First-principles data

Task: estimate the r²SCAN result for a neutral W monovacancy (site 2 of 2) in hP16-WB<sub>3</sub> (48-atom cell).
Answer: density of states within about 0.4 eV of the Fermi level 0.136 states/eV per atom